tetragonal calcium carbide(110) surface, t$_{film}$ = 8.1 Å; HSE06@PBE; calculated E$_g$ (direct): 3.342 eV
BiNaCs$_2$F$_6$ (P4/mmm), neutral point defect $\mathrm{V_{Cs}}$, 30-atom simulation cell, with respect to the elemental phases; SevenNet-0 (machine-learned potential); ΔE$_f$: 4.05 eV
CuSr$_2$O$_2$I$_2$, point defect $\mathrm{La_{Sr}}$ in a sheet, dopant: La, 25%; DFT-PBEsol (remark: doubtful); workfunction: 4.42 eV
scheelite-type yttrium orthovanadate(001) surface, t$_{film}$ = 8.3 Å; PET-OMat-S (machine-learned potential); E$_{surf}$: 0.62 J m-2
NiPdGe$_2$(100) surface (Pmn2$_1$), t$_{film}$ = 3.5 Å; DFT-PBEsol; average nearest-neighbor distance: 2.439 Å; extent of the slab's atomic coordinates along the surface normal: 2.656 Å; shortest interatomic distance: 2.439 Å
Bi$_4$Sb$_2$Te$_9$, two-dimensional crystal; vdW-DF-C09 (remark: doubtful: it includes the strain energy of another functional's geometry); formation enthalpy: -0.11 eV atom⁻¹
nickel carbide (R$\bar{3}$c), point defect $\mathrm{Pt_{Ni}}$, on 1 of 24 sublattice sites; DFT-PBEsol; a-axis length: 4.568 Å; lattice constant c: 12.87 Å; average distance from the impurity site to the 2 nearest atoms: 1.995 Å; relative change in volume per atom: 1.885 %
ThTiB4 (Cmmm), Hf substituting for Th, 1 in 4; r²SCAN+SOC (remark: doubtful: it includes the strain energy of another functional's geometry); substitutional energy: 0.33 eV
PtZrHfS$_6$, neutral point defect $\mathrm{S_{Pt}}$ in a sheet, periodic cell with 36 atoms; HSE06@PBE (remark: doubtful); IP: 6.92 eV
Na2AgCuO4 (Pm), neutral Cu-on-Ag antisite, under +0.5% of biaxial strain in the (100) plane (on the ordered crystal's own axes), 32-atom cell, from the pure elements; DFT-r2SCAN (remark: doubtful: it includes the strain energy of another functional's geometry); ΔE$_f$: -1.38 eV
Hf3Se5Te (P3m1), neutral Hf vacancy (site 1 of 3), 36-atom cell; r²SCAN+rVV10; electronic density of states near the Fermi level (within about 0.4 eV): 0.159 states/eV per atom
TaNbO5 (P21/m), (010) surface, 3.8 Å film; DFT-PBEsol; E$_{surf}$: 0.60 J m-2
GaInAlScO$_6$ (R3); DFT-PBE; volume per atom: 11.0 A^3/atom
Si3Ge (P-4m2), neutral Cu interstitial, 32-atom cell; DFT-PBE; calculated energy gap between occupied and unoccupied states: 0.000 eV
3C-silicon carbide(110) surface, hydrogen-terminated film, 10.8 Å thick; HSE06@PBE; calculated E$_g$ (direct): 2.843 eV [observed: bulk SiC (3C, F-43m): smallest direct gap 5.8 eV (X5v-X1c critical point transition, assigned with band calculation, reflectivity)]
diindium pentatelluride (Cmc2$_1$); PBE+D3(BJ); calculated band-gap energy: 0.59 eV